Computed values

[r2SCAN-L] TiVS2 (P-31m): density of states within about 0.4 eV of the Fermi energy = 0.787 states/eV per atom
[LDA] tetragonal PuGe3 (plutonium germanide) (No. 123): density of states within about 0.4 eV of the Fermi energy = 1.243 states/eV per atom, maximum local spin moment = 4.672 μB
[LDA] YSc2S3 (P-3m1): density of states within about 0.2 eV of the Fermi energy = 0.510 states/eV per atom
[HSE06] monoclinic MgCd2HgSTe3 (No. 6), lattice fixed to that of MgZn2HgSTe3: calculated Eg^dir = 0.971 eV